BaBi2O6 (P-31m), (11-20) surface, 8.4 Å film / DFT-LDA / surface energy γ 1.10 J m-2
Ba₂InO₄ (I4/mmm, No. 139), (0 0 1) slab, 19.8 Å thick / DFT (PBEsol) / surface energy γ 0.54 J m-2
Sc₄PdGa₃ (P4/mmm, No. 123), (1 1 0) slab, 11.7 Å thick / PET-OMat-S (machine-learned potential) / surface energy γ 1.13 J m-2
Pb4SnSe4Te (R-3m), (11-20) surface, 6.5 Å film / PET-MAD-S 1.6 (machine-learned potential) / surface energy γ 0.52 J m-2
Co₂AgSn₄ (R3̄m, No. 166), (101̄1) slab, 10.7 Å thick / hybrid DFT (HSE06) (remark: doubtful: it includes the strain energy of another functional's geometry) / surface energy γ 1.01 J m-2
BiTeS (C2/m), (010) surface, 4.3 Å film / DFT (PBEsol) / surface energy γ 0.28 J m-2
BaLa₂Se₃ (P3̄m1, No. 164), (101̄0) slab, 11.3 Å thick / HSE12 (remark: doubtful: it includes the strain energy of another functional's geometry) / surface energy γ 1.06 J m-2
Ta6CrRu (I4/mmm), (100) surface, 11.2 Å film / DFT (r2SCAN) / surface energy γ 2.88 J m-2
In₂Al₂PSb₃ (Cm, No. 8), (0 1 0) slab, 8.7 Å thick / HSEsol (remark: doubtful: it includes the strain energy of another functional's geometry) / surface energy γ 0.59 J m-2
Zr₂Ni₂GaSb (I4̄2d, No. 122), (1 1 0) slab, 10.5 Å thick / DFT (PBEsol) / surface energy γ 2.02 J m-2
MgY₃Ir₂ (P4/mmm, No. 123), (1 0 1) slab, 9.9 Å thick / DFT (r2SCAN) / surface energy γ 1.53 J m-2
Ta2AuAl (P4mm), (110) surface, 10.1 Å film / EAM (force field) / surface energy γ 1.33 J m-2